First-principles data

HSE06 + spin-orbit coupling gives electrons in the conduction band of calcium ferrite-type MgAl₂O₄ a Seebeck coefficient S at T = 900 K and doping concentration 1e+18 cm⁻³ of -513 μV/K, a Seebeck coefficient S at T = 900 K and doping concentration 1e+19 cm⁻³ of -317 μV/K and a Seebeck coefficient S at T = 900 K and doping concentration 1e+20 cm⁻³ of -139 μV/K.
r2SCAN + spin-orbit coupling gives holes in the valence band of CuInTiS₄ [#74] (remark: The undoped crystal's own electrons and holes change the coefficient by 10 μV/K or more up to 10¹⁹ per cm³ at 300 K, up to 10²⁰ at 600 K and up to 10²¹ at 900 K, and the second set's often at heavier doping and lower temperature too. Those values hang on the gap, and on giving electrons and holes the same relaxation time. r2SCAN can close a real gap. HSE06 gives these bands a gap of 0.58 eV) a Seebeck coefficient S at T = 900 K and doping concentration 1e+18 cm⁻³ of 15 μV/K, a Seebeck coefficient S at T = 900 K and doping concentration 1e+19 cm⁻³ of 22 μV/K, a Seebeck coefficient S at T = 900 K and doping concentration 1e+20 cm⁻³ of 87 μV/K and a Seebeck coefficient S at T = 900 K and doping concentration 1e+21 cm⁻³ of 148 μV/K.
r2SCAN + spin-orbit coupling gives electrons in the conduction band of Ca₅SnTe₆ [#12] a Seebeck coefficient S at T = 900 K and doping concentration 1e+18 cm⁻³ of -634 μV/K, a Seebeck coefficient S at T = 900 K and doping concentration 1e+19 cm⁻³ of -436 μV/K, a Seebeck coefficient S at T = 900 K and doping concentration 1e+20 cm⁻³ of -242 μV/K and a Seebeck coefficient S at T = 900 K and doping concentration 1e+21 cm⁻³ of -77 μV/K.
HSE06 + spin-orbit coupling predicts that holes in the valence band of TaO₂ [#88] has a Seebeck coefficient S at T = 900 K and doping concentration 1e+18 cm⁻³ of -125 μV/K, a Seebeck coefficient S at T = 900 K and doping concentration 1e+19 cm⁻³ of 578 μV/K, a Seebeck coefficient S at T = 900 K and doping concentration 1e+20 cm⁻³ of 414 μV/K and a Seebeck coefficient S at T = 900 K and doping concentration 1e+21 cm⁻³ of 218 μV/K.
r2SCAN + spin-orbit coupling predicts that electrons in the conduction band of SrY₂O₄ [#62] has a Seebeck coefficient S at T = 900 K and doping concentration 1e+18 cm⁻³ of -617 μV/K, a Seebeck coefficient S at T = 900 K and doping concentration 1e+19 cm⁻³ of -420 μV/K, a Seebeck coefficient S at T = 900 K and doping concentration 1e+20 cm⁻³ of -227 μV/K and a Seebeck coefficient S at T = 900 K and doping concentration 1e+21 cm⁻³ of -70 μV/K.
HSE06 + spin-orbit coupling predicts that electrons in RbZn(HSeO3)2Br [P2/c] has a Seebeck coefficient S at T = 900 K and doping concentration 1e+18 cm⁻³ of -686 μV/K, a Seebeck coefficient S at T = 900 K and doping concentration 1e+19 cm⁻³ of -488 μV/K, a Seebeck coefficient S at T = 900 K and doping concentration 1e+20 cm⁻³ of -295 μV/K and a Seebeck coefficient S at T = 900 K and doping concentration 1e+21 cm⁻³ of -131 μV/K.
HSE06 + spin-orbit coupling gives electrons in ZnAu2F8 [P21/c] a Seebeck coefficient S at T = 900 K and doping concentration 1e+18 cm⁻³ of -771 μV/K, a Seebeck coefficient S at T = 900 K and doping concentration 1e+19 cm⁻³ of -573 μV/K, a Seebeck coefficient S at T = 900 K and doping concentration 1e+20 cm⁻³ of -375 μV/K and a Seebeck coefficient S at T = 900 K and doping concentration 1e+21 cm⁻³ of -177 μV/K.
r2SCAN+U + spin-orbit coupling predicts that electrons in the conduction band of SrNiTeO₆ [#149] has a Seebeck coefficient S at T = 900 K and doping concentration 1e+18 cm⁻³ of -814 μV/K, a Seebeck coefficient S at T = 900 K and doping concentration 1e+19 cm⁻³ of -615 μV/K, a Seebeck coefficient S at T = 900 K and doping concentration 1e+20 cm⁻³ of -417 μV/K and a Seebeck coefficient S at T = 900 K and doping concentration 1e+21 cm⁻³ of -220 μV/K.
r2SCAN + spin-orbit coupling gives holes in KTl [P63/mmc] (remark: The undoped crystal's own electrons and holes change the coefficient by 10 μV/K or more up to 10²⁰ per cm³ at 300 K, up to 10²⁰ at 600 K and up to 10²⁰ at 900 K, and the second set's often at heavier doping and lower temperature too. Those values, of which some even have their sign reversed, hang on the overlap, and on giving electrons and holes the same relaxation time. r2SCAN can close a real gap. HSE06 gives these bands no gap) a Seebeck coefficient S at T = 900 K and doping concentration 1e+18 cm⁻³ of -1 μV/K, a Seebeck coefficient S at T = 900 K and doping concentration 1e+19 cm⁻³ of 4 μV/K, a Seebeck coefficient S at T = 900 K and doping concentration 1e+20 cm⁻³ of 51 μV/K and a Seebeck coefficient S at T = 900 K and doping concentration 1e+21 cm⁻³ of 108 μV/K.
HSE06 + spin-orbit coupling gives electrons in the conduction band of wurtzite BeSe a Seebeck coefficient S at T = 900 K and doping concentration 1e+18 cm⁻³ of -759 μV/K, a Seebeck coefficient S at T = 900 K and doping concentration 1e+19 cm⁻³ of -561 μV/K, a Seebeck coefficient S at T = 900 K and doping concentration 1e+20 cm⁻³ of -365 μV/K and a Seebeck coefficient S at T = 900 K and doping concentration 1e+21 cm⁻³ of -181 μV/K.
HSE06 + spin-orbit coupling gives holes in the valence band of PbTi₃O₇ [#11] a Seebeck coefficient S at T = 900 K and doping concentration 1e+18 cm⁻³ of 736 μV/K, a Seebeck coefficient S at T = 900 K and doping concentration 1e+19 cm⁻³ of 538 μV/K, a Seebeck coefficient S at T = 900 K and doping concentration 1e+20 cm⁻³ of 340 μV/K and a Seebeck coefficient S at T = 900 K and doping concentration 1e+21 cm⁻³ of 143 μV/K.
r2SCAN + spin-orbit coupling predicts that electrons in the conduction band of MgAl₂H₈ [#164] has a Seebeck coefficient S at T = 900 K and doping concentration 1e+18 cm⁻³ of -686 μV/K, a Seebeck coefficient S at T = 900 K and doping concentration 1e+19 cm⁻³ of -488 μV/K, a Seebeck coefficient S at T = 900 K and doping concentration 1e+20 cm⁻³ of -292 μV/K and a Seebeck coefficient S at T = 900 K and doping concentration 1e+21 cm⁻³ of -118 μV/K.
r2SCAN + spin-orbit coupling gives electrons in SrZrTeO6 [P-31c] a Seebeck coefficient S at T = 900 K and doping concentration 1e+18 cm⁻³ of -671 μV/K, a Seebeck coefficient S at T = 900 K and doping concentration 1e+19 cm⁻³ of -473 μV/K, a Seebeck coefficient S at T = 900 K and doping concentration 1e+20 cm⁻³ of -278 μV/K and a Seebeck coefficient S at T = 900 K and doping concentration 1e+21 cm⁻³ of -98 μV/K.
r2SCAN + spin-orbit coupling gives electrons in BaLaCuTeSe2 [Cmcm] a Seebeck coefficient S at T = 900 K and doping concentration 1e+18 cm⁻³ of -590 μV/K, a Seebeck coefficient S at T = 900 K and doping concentration 1e+19 cm⁻³ of -396 μV/K, a Seebeck coefficient S at T = 900 K and doping concentration 1e+20 cm⁻³ of -206 μV/K and a Seebeck coefficient S at T = 900 K and doping concentration 1e+21 cm⁻³ of -61 μV/K.
r2SCAN + spin-orbit coupling gives electrons in Cs3BAs2 [C2/c] a Seebeck coefficient S at T = 900 K and doping concentration 1e+18 cm⁻³ of -675 μV/K, a Seebeck coefficient S at T = 900 K and doping concentration 1e+19 cm⁻³ of -477 μV/K, a Seebeck coefficient S at T = 900 K and doping concentration 1e+20 cm⁻³ of -282 μV/K and a Seebeck coefficient S at T = 900 K and doping concentration 1e+21 cm⁻³ of -102 μV/K.
r2SCAN + spin-orbit coupling predicts that holes in the valence band of Sc₂GeO₅ [#15] has a Seebeck coefficient S at T = 900 K and doping concentration 1e+18 cm⁻³ of 747 μV/K, a Seebeck coefficient S at T = 900 K and doping concentration 1e+19 cm⁻³ of 548 μV/K, a Seebeck coefficient S at T = 900 K and doping concentration 1e+20 cm⁻³ of 350 μV/K and a Seebeck coefficient S at T = 900 K and doping concentration 1e+21 cm⁻³ of 152 μV/K.
HSE06 + spin-orbit coupling gives holes in the valence band of Mg₂AsPO₇ [#8] a Seebeck coefficient S at T = 900 K and doping concentration 1e+18 cm⁻³ of 805 μV/K, a Seebeck coefficient S at T = 900 K and doping concentration 1e+19 cm⁻³ of 606 μV/K, a Seebeck coefficient S at T = 900 K and doping concentration 1e+20 cm⁻³ of 408 μV/K and a Seebeck coefficient S at T = 900 K and doping concentration 1e+21 cm⁻³ of 214 μV/K.
r2SCAN + spin-orbit coupling gives holes in the valence band of OsPS [#14] (remark: The undoped crystal's own electrons and holes change the coefficient by 10 μV/K or more up to 10¹⁹ per cm³ at 900 K, and the second set's often at heavier doping and lower temperature too. Those values hang on the gap, and on giving electrons and holes the same relaxation time. r2SCAN usually makes a gap too narrow. HSE06 gives these bands a gap of 1.56 eV) a Seebeck coefficient S at T = 900 K and doping concentration 1e+18 cm⁻³ of 304 μV/K, a Seebeck coefficient S at T = 900 K and doping concentration 1e+19 cm⁻³ of 583 μV/K, a Seebeck coefficient S at T = 900 K and doping concentration 1e+20 cm⁻³ of 403 μV/K and a Seebeck coefficient S at T = 900 K and doping concentration 1e+21 cm⁻³ of 206 μV/K.
r2SCAN + spin-orbit coupling predicts that holes in the valence band of ordered Ga₀.₈Al₀.₂Sb [#160] (remark: The undoped crystal's own electrons and holes change the coefficient by 10 μV/K or more up to 10¹⁸ per cm³ at 600 K and up to 10¹⁹ at 900 K, and the second set's often at heavier doping and lower temperature too. Those values, of which some even have their sign reversed, hang on the gap, and on giving electrons and holes the same relaxation time. r2SCAN usually makes a gap too narrow. HSE06 gives these bands a gap of 0.76 eV) has a Seebeck coefficient S at T = 900 K and doping concentration 1e+18 cm⁻³ of -70 μV/K, a Seebeck coefficient S at T = 900 K and doping concentration 1e+19 cm⁻³ of 308 μV/K and a Seebeck coefficient S at T = 900 K and doping concentration 1e+20 cm⁻³ of 170 μV/K.
HSE06 + spin-orbit coupling gives electrons in the conduction band of Cu₃NbTe₃S [#160] a Seebeck coefficient S at T = 900 K and doping concentration 1e+18 cm⁻³ of -733 μV/K, a Seebeck coefficient S at T = 900 K and doping concentration 1e+19 cm⁻³ of -538 μV/K, a Seebeck coefficient S at T = 900 K and doping concentration 1e+20 cm⁻³ of -340 μV/K and a Seebeck coefficient S at T = 900 K and doping concentration 1e+21 cm⁻³ of -150 μV/K.
r2SCAN + spin-orbit coupling predicts that holes in the valence band of BeSnAsP [#24] (remark: The undoped crystal's own electrons and holes change the coefficient by 10 μV/K or more up to 10¹⁸ per cm³ at 900 K, and the second set's often at heavier doping and lower temperature too. Those values hang on the gap, and on giving electrons and holes the same relaxation time. r2SCAN usually makes a gap too narrow. HSE06 gives these bands a gap of 1.33 eV) has a Seebeck coefficient S at T = 900 K and doping concentration 1e+18 cm⁻³ of 576 μV/K, a Seebeck coefficient S at T = 900 K and doping concentration 1e+19 cm⁻³ of 417 μV/K, a Seebeck coefficient S at T = 900 K and doping concentration 1e+20 cm⁻³ of 239 μV/K and a Seebeck coefficient S at T = 900 K and doping concentration 1e+21 cm⁻³ of 104 μV/K.
HSE06 + spin-orbit coupling predicts that holes in Ag2CuPS4 [I-4] has a Seebeck coefficient S at T = 900 K and doping concentration 1e+18 cm⁻³ of 816 μV/K, a Seebeck coefficient S at T = 900 K and doping concentration 1e+19 cm⁻³ of 618 μV/K, a Seebeck coefficient S at T = 900 K and doping concentration 1e+20 cm⁻³ of 420 μV/K and a Seebeck coefficient S at T = 900 K and doping concentration 1e+21 cm⁻³ of 227 μV/K.
r2SCAN + spin-orbit coupling predicts that holes in CaZnOSe [P63mc] has a Seebeck coefficient S at T = 900 K and doping concentration 1e+18 cm⁻³ of 648 μV/K, a Seebeck coefficient S at T = 900 K and doping concentration 1e+19 cm⁻³ of 452 μV/K, a Seebeck coefficient S at T = 900 K and doping concentration 1e+20 cm⁻³ of 265 μV/K and a Seebeck coefficient S at T = 900 K and doping concentration 1e+21 cm⁻³ of 120 μV/K.
r2SCAN + spin-orbit coupling gives holes in the valence band of CoSb2-type IrN₂ (remark: The undoped crystal's own electrons and holes change the coefficient by 10 μV/K or more up to 10¹⁹ per cm³ at 600 K and up to 10²⁰ at 900 K, and the second set's often at heavier doping and lower temperature too. Those values hang on the gap, and on giving electrons and holes the same relaxation time. r2SCAN usually makes a gap too narrow. HSE06 gives these bands a gap of 1.10 eV) a Seebeck coefficient S at T = 900 K and doping concentration 1e+18 cm⁻³ of 202 μV/K, a Seebeck coefficient S at T = 900 K and doping concentration 1e+19 cm⁻³ of 246 μV/K, a Seebeck coefficient S at T = 900 K and doping concentration 1e+20 cm⁻³ of 309 μV/K and a Seebeck coefficient S at T = 900 K and doping concentration 1e+21 cm⁻³ of 158 μV/K.
HSE06 + spin-orbit coupling gives holes in the valence band of Mg₂Cd₃TeS₄ [#119] a Seebeck coefficient S at T = 900 K and doping concentration 1e+18 cm⁻³ of 712 μV/K, a Seebeck coefficient S at T = 900 K and doping concentration 1e+19 cm⁻³ of 514 μV/K, a Seebeck coefficient S at T = 900 K and doping concentration 1e+20 cm⁻³ of 316 μV/K and a Seebeck coefficient S at T = 900 K and doping concentration 1e+21 cm⁻³ of 112 μV/K.
HSE06 + spin-orbit coupling gives electrons in the conduction band of CaSn₄Te₅ [#139] a Seebeck coefficient S at T = 900 K and doping concentration 1e+18 cm⁻³ of 65 μV/K, a Seebeck coefficient S at T = 900 K and doping concentration 1e+19 cm⁻³ of -187 μV/K, a Seebeck coefficient S at T = 900 K and doping concentration 1e+20 cm⁻³ of -221 μV/K and a Seebeck coefficient S at T = 900 K and doping concentration 1e+21 cm⁻³ of -126 μV/K.
HSE06 + spin-orbit coupling gives electrons in the conduction band of Cu₂MgSiSe₃S [#8] a Seebeck coefficient S at T = 900 K and doping concentration 1e+18 cm⁻³ of -443 μV/K, a Seebeck coefficient S at T = 900 K and doping concentration 1e+19 cm⁻³ of -252 μV/K and a Seebeck coefficient S at T = 900 K and doping concentration 1e+20 cm⁻³ of -120 μV/K.
r2SCAN + spin-orbit coupling gives holes in the valence band of KPO₃NH₃ [#14] (remark: The holes are so heavy that they may hop rather than move in bands, which the calculation assumes) a Seebeck coefficient S at T = 900 K and doping concentration 1e+18 cm⁻³ of 843 μV/K, a Seebeck coefficient S at T = 900 K and doping concentration 1e+19 cm⁻³ of 645 μV/K, a Seebeck coefficient S at T = 900 K and doping concentration 1e+20 cm⁻³ of 446 μV/K and a Seebeck coefficient S at T = 900 K and doping concentration 1e+21 cm⁻³ of 244 μV/K.
HSE06 + spin-orbit coupling gives holes in the valence band of TlCu₃Se₂ [#12] a Seebeck coefficient S at T = 900 K and doping concentration 1e+18 cm⁻³ of -54 μV/K, a Seebeck coefficient S at T = 900 K and doping concentration 1e+19 cm⁻³ of 344 μV/K, a Seebeck coefficient S at T = 900 K and doping concentration 1e+20 cm⁻³ of 269 μV/K and a Seebeck coefficient S at T = 900 K and doping concentration 1e+21 cm⁻³ of 110 μV/K.
r2SCAN + spin-orbit coupling predicts that holes in the valence band of Na₃POS₃ [#36] (remark: The holes are so heavy that they may hop rather than move in bands, which the calculation assumes) has a Seebeck coefficient S at T = 900 K and doping concentration 1e+18 cm⁻³ of 822 μV/K, a Seebeck coefficient S at T = 900 K and doping concentration 1e+19 cm⁻³ of 624 μV/K, a Seebeck coefficient S at T = 900 K and doping concentration 1e+20 cm⁻³ of 426 μV/K and a Seebeck coefficient S at T = 900 K and doping concentration 1e+21 cm⁻³ of 227 μV/K.
r2SCAN + spin-orbit coupling gives holes in the valence band of AgBO₂ [#122] a Seebeck coefficient S at T = 900 K and doping concentration 1e+18 cm⁻³ of 900 μV/K, a Seebeck coefficient S at T = 900 K and doping concentration 1e+19 cm⁻³ of 704 μV/K, a Seebeck coefficient S at T = 900 K and doping concentration 1e+20 cm⁻³ of 505 μV/K and a Seebeck coefficient S at T = 900 K and doping concentration 1e+21 cm⁻³ of 308 μV/K.
r2SCAN + spin-orbit coupling predicts that electrons in Cs3As5O9 [P31m] has a Seebeck coefficient S at T = 900 K and doping concentration 1e+18 cm⁻³ of -599 μV/K, a Seebeck coefficient S at T = 900 K and doping concentration 1e+19 cm⁻³ of -402 μV/K, a Seebeck coefficient S at T = 900 K and doping concentration 1e+20 cm⁻³ of -213 μV/K and a Seebeck coefficient S at T = 900 K and doping concentration 1e+21 cm⁻³ of -76 μV/K.